formula	case	method	remark	result
Si–N bond scission by N(CH$_3$)$_4$⁺/OH⁻ in water for the SiF$_3$-N(SiH$_3$)$_2$ cluster model of silicon nitride	3 further explicit waters, etchant at 1 mol/L, its parts already together, associative path	ωB97M-V/SMD//B3LYP-D4	this method missed its lab check	electronic energy of the reactant complex relative to the separated reactants -25.1 kJ/mol; electronic energy of the intermediate relative to the separated reactants (adduct) -167.2 kJ/mol; electronic energy of the second transition state relative to the separated reactants (Si-N breaks and 2 H transfers) -72.5 kJ/mol; electronic energy of the product complex relative to the separated reactants -185.3 kJ/mol
breaking of the Si-Si bond by HF in aqueous solution (SiGe modeled as the cluster SiH$_2$(OH)-Si(SiH$_3$)$_2$GeH$_3$)	3 further explicit waters, etchant at 1 mol/L, associative path	ωB97M-V/SMD//B3LYP-D4	this method missed its lab check	electronic energy of the reactant complex relative to the separated reactants -37.7 kJ/mol; electronic energy of the first transition state relative to the separated reactants (Si-F forms and 2 H transfers) -9.7 kJ/mol; electronic energy of the first intermediate relative to the separated reactants (adduct) -18.3 kJ/mol; electronic energy of the second transition state relative to the separated reactants (Si-Si breaks) -5.3 kJ/mol; electronic energy of the second intermediate relative to the separated reactants (with the bond broken and a new group on the center) -16.7 kJ/mol; electronic energy of the third transition state relative to the separated reactants (H transfer) -14.2 kJ/mol
aqueous reaction Si(NH$_2$)$_2$F-NHSiH$_3$ + HF$_2$⁻ (Si–N scission, SiN_x cluster model)	2 further explicit waters, etchant at 1 mol/L, associative path	ωB97M-V/SMD//B3LYP-D4	this method missed its lab check	electronic energy of the reactant complex relative to the separated reactants -33.9 kJ/mol; electronic energy of the first transition state relative to the separated reactants (Si-F forms) -8.5 kJ/mol; electronic energy of the first intermediate relative to the separated reactants (adduct) -52.8 kJ/mol; electronic energy of the second transition state relative to the separated reactants (2 H transfers) -45.3 kJ/mol; electronic energy of the second intermediate relative to the separated reactants (adduct) -106.2 kJ/mol; electronic energy of the third transition state relative to the separated reactants (Si-F forms) -43.9 kJ/mol
cleavage of the Sn–O bond by aqueous OH⁻ in the Sn(OH)$_3$-OSn(OH)$_3$ cluster model of SnO$_2$	no further explicit waters, etchant at 1 mol/L, hydrolysis	ωB97M-V/SMD//B3LYP-D4	this method missed its lab check; includes the metal's uptake of water; the metal may hold too few waters; with so few waters the separated reactants lie too high, so the etchant seems too reactive; forms with a further bridge, which can be much lower, were left out	electronic energy of the reactant complex relative to the separated reactants -167.1 kJ/mol; electronic energy of the transition state relative to the separated reactants (Sn-O breaks) -75.3 kJ/mol; electronic energy of the product complex relative to the separated reactants -83.7 kJ/mol
cleavage of the Ge–H bond in the germanium cluster model GeH(GeH$_3$)$_2$–H by HF in aqueous solution	1 further explicit water, etchant at 1 mol/L, direct path with no adduct	ωB97M-V/SMD//B3LYP-D4	this method missed its lab check	electronic energy of the reactant complex relative to the separated reactants -14.4 kJ/mol; electronic energy of the transition state relative to the separated reactants (Ge-F forms, Ge-H breaks and H transfer) 129.7 kJ/mol; electronic energy of the product complex relative to the separated reactants -9.7 kJ/mol
Si–O bond cleavage by aqueous F⁻ in the low-k organosilicate cluster model Si(CH$_3$)$_3$-OH	3 further explicit waters, etchant at 1 mol/L, associative path	ωB97M-V/SMD//B3LYP-D4	this method missed its lab check	electronic energy of the reactant complex relative to the separated reactants -39.4 kJ/mol; electronic energy of the first transition state relative to the separated reactants (Si-F forms) 29.4 kJ/mol; electronic energy of the intermediate relative to the separated reactants (adduct) 12.9 kJ/mol; electronic energy of the second transition state relative to the separated reactants (Si-O breaks) 37.9 kJ/mol; electronic energy of the product complex relative to the separated reactants 19.4 kJ/mol
aqueous cleavage of the Si-O bond of Si(CH3)(OH)2-OSiH3 (a cluster model of a low-k organosilicate) by HO2⁻ (keeping its O-O bond)	3 further explicit waters, etchant at 1 mol/L, associative path	ωB97M-V/SMD//B3LYP-D4	this method missed its lab check	electronic energy of the reactant complex relative to the separated reactants -73.2 kJ/mol; electronic energy of the first transition state relative to the separated reactants (Si-O forms) -36.4 kJ/mol; electronic energy of the intermediate relative to the separated reactants (adduct) -54.4 kJ/mol; electronic energy of the second transition state relative to the separated reactants (Si-O breaks) -20.8 kJ/mol; electronic energy of the product complex relative to the separated reactants -61.5 kJ/mol
Si–O bond cleavage in Si(OH)$_3$-OSiH$_3$ (SiO$_2$ cluster model) by two HF molecules in aqueous solution	3 further explicit waters, etchant at 1 mol/L, its parts already together, associative path	ωB97M-V/SMD//B3LYP-D4	this method missed its lab check	electronic energy of the reactant complex relative to the separated reactants -42.0 kJ/mol; electronic energy of the first transition state relative to the separated reactants (Si-F forms and H transfer) -17.3 kJ/mol; electronic energy of the first intermediate relative to the separated reactants (adduct) -34.9 kJ/mol; electronic energy of the second transition state relative to the separated reactants (3 H transfers) -24.6 kJ/mol; electronic energy of the second intermediate relative to the separated reactants (adduct) -34.0 kJ/mol; electronic energy of the third transition state relative to the separated reactants (Si-O breaks) -28.9 kJ/mol